1. As vacancy with added S near the Al₂O₃/As-terminated In₀.₅Ga₀.₅As(001) interface, depth 1.1 Å in the In₀.₅Ga₀.₅As, upper As-terminated (001) face against Al₂O₃, interface 1: DFT (r2SCAN) (remark: one site in one model; not checked against measurements) passivation reaction energy (negative if exothermic) exchanging atoms with orthorhombic S8 (Fermi level at mid-gap of In0.5Ga0.5As) -2.49 eV, passivation reaction energy (negative if exothermic) from H2S, releasing H2 (Fermi level at mid-gap of In0.5Ga0.5As) -2.21 eV
2. Ga dangling bond with N_3 back-bonding and an added S, near the SiO₂/GaN interface on the polar faces, at a depth of 0.7 Å in GaN, measured from interface 1 between its Ga face (0001) and SiO₂: hybrid DFT (HSE06) (remark: one site in one model; the site was built around H, so may be tight; a lower structure may be missing; the passivant also bonds to other atoms; not checked against measurements) passivation reaction energy (negative if exothermic) exchanging atoms with orthorhombic S8 (Fermi level at mid-gap of GaN) 0.18 eV, passivation reaction energy (negative if exothermic) from H2S, releasing H2 (Fermi level at mid-gap of GaN) 0.60 eV